Simulation summary

Within r2SCAN+rVV10, the reaction P-O + HCl → P-Cl + H-O of one molecule with one P-O bond in P-doped silica glass (PSG, atomic P/Si = 1/8, Si32P4O74 supercell) (in the product formed at one bond taken as typical, 1.57 Å long, attacked P 4-fold coordinated by O, leaving O attached to 1 P and 1 Si at 134° from the bond) (remark: the glass is a bond-switching model) is found to have a Bader charge of the attacked P of 3.58 e, a Bader charge of the leaving O of -1.47 e, a Bader charge of the molecule's Cl of -0.62 e and a Bader charge of the transferred H of 0.67 e.
Within r2SCAN+rVV10, the reaction P=O + HF → P(F)-OH of one molecule with one P=O bond in B/P co-doped amorphous silica (3 B and 2 P per 14 Si, Si28B6P4O75 supercell) (at one 1.45 Å bond picked as typical, with the attacked P bonded to O at 1.45, O at 1.57, O at 1.57 and O at 1.58 Å, and the double bond's O to P at 1.45 Å, the 1st of 2 such, before the molecule comes) (remark: the glass is a bond-switching model) is found to have a Bader charge of the attacked P of 3.77 e and a Bader charge of the double bond's O of -1.46 e.